| crystal | symmetry | case | method | remark | result |
|---|---|---|---|---|---|
| Y2ZnIn | - | (110) film, about 10 Å thick | DFT-LDA | - | near-Fermi-level density of states (DOS, window half-width ≈ 0.2 eV) 0.979 states/eV per atom |
| Nb5Sn | Cmmm, #65 | (100)-oriented surface, 4.6 Å thick | GGA-PBEsol | - | work function φ 4.49 eV |
| AgSnCl3 | R-3, #148 | - | HSE12s | - | calculated VBM–CBM gap 3.81 eV |
| YTaN2 | R-3m | (10-10) surface, 3.7 Å film | GGA-PBEsol | - | work function φ 3.40 eV |
| V5B2C | I4/mcm | neutral C-on-B antisite, 32-atom cell, from the pure elements | GGA-PBEsol | - | defect formation enthalpy ΔHf 0.10 eV |
| Ag2Fe2Rh8Al3Ga | I4/mmm | - | PET-OMat-S (machine-learned potential) | - | isotropic aggregate VS 2.649 km s⁻¹; Debye temperature from elastic wave velocities 365.5 K |
| ScPdNi2 | P4/mmm, #123 | neutral Pd-site vacancy, simulation box of 32 atoms | r2SCAN meta-GGA | doubtful | net spin magnetic moment per cell 4.002 μ_B |
| NbCuTe2 | P2_1/m, #11 | (001)-oriented surface, 6.9 Å thick | r2SCAN meta-GGA | - | work function φ 4.30 eV |
| tantalum digermanide (TaGe2) | P6_222, #180 | (11-20)-oriented surface, 9.1 Å thick | HSE06 hybrid DFT | doubtful | near-Fermi-level density of states (DOS, window half-width ≈ 0.2 eV) 0.234 states/eV per atom |
| ScNbC2 | P6_3/mmc, #194 | Sc-site W, 1 out of 8 | r2SCAN+SOC | doubtful: it includes the strain energy of another functional's geometry | substitution energy 0.83 eV |
| SrCoZnP | P4/nmm, #129 | - | r2SCAN meta-GGA | - | a 3.781 Å; lattice parameter c 11.19 Å |
| Sc3ZrGa12 | P4/mmm, #123 | neutral Ga-site vacancy (site 2 of 5), 32-site supercell, all Δμ = 0 relative to the elemental phases | r2SCAN+rVV10 | doubtful | defect formation enthalpy ΔHf 0.66 eV |
| MnFe2Ni3 | P4/nmm, #129 | (100)-oriented surface, 3.5 Å thick | DFT-LDA | doubtful: it includes the strain energy of another functional's geometry | surface energy per unit area 3.14 J/m2 |
| δ′-Ti2N | I41/amd | V substituting for Ti, 12.5% V | GGA-PBEsol | - | near-Fermi-level density of states (DOS, window half-width ≈ 0.4 eV) 0.522 states/eV per atom |
| AuAg5Zn6 | Cmmm, #65 | (010)-oriented surface, 6.6 Å thick | HSE06 hybrid DFT | doubtful | near-Fermi-level density of states (DOS, window half-width ≈ 0.2 eV) 0.315 states/eV per atom |
| MgNb2S4 | Pnnm, #58 | (100)-oriented surface, 5.7 Å thick | r2SCAN meta-GGA | - | ⟨dNN⟩ 2.434 Å; extent of the slab's atomic coordinates along the surface normal 5.080 Å; shortest interatomic distance 2.372 Å |